DFT results

Calculations on the (001) facet of monoclinic cupric fluoride (#14) (9.4 Å slab) with PET-MAD-S 1.6 (machine-learned potential) yield a γ_surf of 0.84 J/m². With PBE, we obtain for silicon at the nitrogen position (SiN) in B1 indium(III) nitride (12.5% Si substitution) (remark: doubtful) a DOS within ~0.4 eV of E_F of 0.272 states/eV per atom. With PBE+D3(BJ), we obtain for a two-dimensional crystal of 1T-titanium diselenide (1-layer) a cleavage energy E_cl of 0.56 J/m². With LDA, we obtain for the (110) facet of D03-ordered triiron aluminide (4.1 Å slab) a magnetic moment of 1.66 Bohr magnetons per atom. Calculations on Ta3Hf5Si8 (Pmm2) with rVV10 yield a computed band-gap energy of 0.00 eV. With revTPSS, we obtain for a two-dimensional crystal of Bi2SbAsS3Te3 (remark: doubtful) an ionization potential (IP) of 6.01 eV. With rigid-ion Morse (force field), we obtain for the (11-20) facet of MgZnO2 (#156) (4.9 Å slab) a γ_surf of 1.27 J/m². With LDA, we obtain for the (0001) facet of Ni2In3 (#164) (10.5 Å slab) an E_vac − E_F of 4.37 eV.